Ba1 Cd2 O2 S2 Sr1 in P3m1 by r²SCAN+D3(BJ) => CBM effective mass 0.27 m_0
Sr2YFeO6 in Fm-3m by r²SCAN (remark: not the ground state) => CBM effective mass 1.00 m_0
Br5 Fr2 Mo1 O1 in I4mm by HISS => CBM effective mass 1.70 m_0
Ag1 As1 Ba2 in R-3m by GGA-PBEsol => CBM effective mass 0.27 m_0
Al4 As2 In1 P3 in Imm2 by GGA-PBEsol (remark: doubtful) => CBM effective mass 0.33 m_0
Au3 Te4 V1 in P-43m by LDA (remark: doubtful) => CBM effective mass 1.22 m_0
Ge2 Ni1 Pt1 Ti2 in R3m by TASK => CBM effective mass 2.79 m_0
B1 O4 V1 in I41/amd by r²SCAN => CBM effective mass 4.21 m_0
Lu3InS6 in R3 by GGA-PBEsol => CBM effective mass 0.72 m_0
HfNb2O7 in Pa-3 by GGA-PBEsol => CBM effective mass 0.75 m_0
Ca1 H2 Pt1 in R-3m by r²SCAN => CBM effective mass 0.24 m_0
Br2 Cl2 Cs2 Pt1 in Pmm2 by HISS => CBM effective mass 0.89 m_0
Ba2 Br6 Cs1 Tl1 in R3 by WC => CBM effective mass 1.12 m_0
Ag2 As1 Cu1 S4 in I-4 by HSE12 => CBM effective mass 0.22 m_0
AgTlSiSe4 in I-4 by HSE06 => CBM effective mass 0.20 m_0
La1 Na1 O6 Ti2 in R3 by vdW-DF-C09 (remark: doubtful) => CBM effective mass 0.88 m_0
Ba2 K1 O1 P1 in P4/mmm by GGA-PBEsol => CBM effective mass 0.17 m_0
Ga1 Ir1 S1 in Pmn21 by AM05 => CBM effective mass 0.54 m_0
Br6 Sr1 Ti1 in R-3m by r²SCAN => CBM effective mass 2.90 m_0
Al1 Ba1 Nb1 O6 Sr1 in F-43m by OFR2 (remark: doubtful) => CBM effective mass 0.96 m_0
Au1 S2 Sc1 in R-3m by HSE06 => CBM effective mass 0.56 m_0
Al2 Ga1 In1 Sb4 in P-4m2 by TASK => CBM effective mass 0.14 m_0
Ca2 Te4 Th1 in Cmmm by WC (remark: doubtful) => CBM effective mass 0.51 m_0
As2 Co4 P2 S3 Se1 in P1 by GGA-PBEsol => CBM effective mass 1.52 m_0
Ga1 K1 S4 Sn1 in I-4 by TM => CBM effective mass 0.42 m_0
Ga2 Pb1 S2 Se2 in Cccm by HSE12 => CBM effective mass 0.38 m_0
Al2 As1 In1 P1 Sb1 in C2 by N12 => CBM effective mass 0.11 m_0
Hg3 Mg1 Te5 Zn1 in R3m by HSE06 => CBM effective mass 0.05 m_0
O8 V2 Zn3 in P-1 by GGA-PBEsol (remark: doubtful) => CBM effective mass 2.55 m_0
Al2 N7 Sc2 Y3 in R-3m by EV93 => CBM effective mass 0.29 m_0
In1 O6 Sc1 Zn3 in R3m by r²SCAN => CBM effective mass 0.32 m_0
Ba3 O1 S4 Ti1 in R3m by TASK => CBM effective mass 1.19 m_0